* rhombohedral Mg2CdZn3 in R-3m: r²SCAN ΔHf -0.09 eV/atom
* monoclinic LiHg2TaF8 in C2/c: HSE06 calculated direct gap Eg^dir 4.95 eV, calculated band gap including spin-orbit coupling 4.97 eV, volumetric mass density 5.70 g/cc, energy above the convex hull of competing phases 29 meV/atom
* hexagonal ScSb in P63/mmc: PBEsol electrical resistivity at 300 K 18.2 micro-ohm cm
* trigonal Li2PdAt6 in P-31m: r²SCAN+rVV10 volumetric mass density 7.32 g/cc, energy above the convex hull of competing phases 40 meV/atom
* B1 NaI, (311) facet: r²SCAN+rVV10 surface energy per unit area 0.32 J/m2
* cubic PrYPd2 in Fm-3m: a learned potential, harmonic, on a structure that the potential relaxed and DFT didn't frequency of the softest zone-centre optic mode with a machine-learning interatomic potential (negative when imaginary) 63 cm⁻¹, MLIP highest zone-center phonon frequency without the non-analytical correction 150 cm⁻¹, minimum phonon frequency over cell-doubling q-points with a machine-learned interatomic potential (negative values denote imaginary frequencies) 30 cm⁻¹, MLIP minimum phonon frequency ω_min (negative if imaginary, otherwise 0) 0 cm⁻¹, maximum phonon frequency (machine-learning potential) 165 cm⁻¹, MLIP-predicted mean phonon wavenumber 90 cm⁻¹
* triclinic GeBr5Cl in P1: r²SCAN+rVV10 ΔHf -0.48 eV/atom
* tetragonal Sc2Ni2Sn in P4/mbm: r²SCAN+rVV10 total magnetic moment per atom 0.00 μB per atom
* hexagonal LiCu3Zn2 in P-62m: r²SCAN total magnetic moment per atom 0.00 μB per atom
* tetragonal SrLa2Ta2N6 in I4/mmm: r²SCAN (remark: without LO-TO splitting) highest phonon wavenumber at q = 0 (without LO–TO splitting) 791 cm⁻¹
* Ca2AcHF6 in Imm2: HSE06 calculated direct gap Eg^dir 6.19 eV
* rhombohedral ordered Cd0.5Zn0.5CO3 in R-3: r²SCAN ΔHf -1.54 eV/atom
* tetragonal Ca5Sb2O2 in P4/mmm, carriers: both: a calculation of masses (PBEsol's bands fitted to HSE06's, with spin-orbit coupling only for holes) hole Fermi surface complexity factor (HSE06) 1.1, assured hole Fermi surface complexity factor (HSE06) 1.1, smallest HSE06 direct gap between the top two valence bands near the band edge 0.07 eV
* hexagonal Ca2La3Ge3 in P63/mcm: r²SCAN+rVV10 ΔHf -0.84 eV/atom
* trigonal Hf2Te3I in P3m1: rev-vdW-DF2 mean atomic volume 30.1 Å³/atom
* monoclinic TlBaScBr6 in P21: HSE06 calculated direct gap Eg^dir 4.27 eV
* TiMo2AlC2 in P63/mmc: PBEsol mean atomic volume 11.9 Å³/atom
* β-TeI: r²SCAN+rVV10 electron effective mass 0.36 m₀
* cubic SnO in Fm-3: HSE06 calculated direct gap Eg^dir 3.44 eV [measured: SnO (P4/nmm): smallest direct gap 2.5 eV]
* orthorhombic HIO in Pnma: r²SCAN+D4 ΔHf -0.49 eV/atom
* rhombohedral La4O2N2Se in R3m: r²SCAN, of the electrons alone, at long wavelengths refractive index 2.549, Δn 0.149
* orthorhombic CsLu2F7 in Cmmm: r²SCAN mean atomic volume 16.9 Å³/atom
* NaBiF4 in P3: r²SCAN volumetric mass density 6.50 g/cc, energy above the convex hull of competing phases -24 meV/atom, atomization energy per atom 3.91 eV/atom
* tetragonal TlAgI2 in I4/mcm: r²SCAN+rVV10 volumetric mass density 7.10 g/cc, energy above the convex hull of competing phases -2 meV/atom, atomization energy per atom 2.59 eV/atom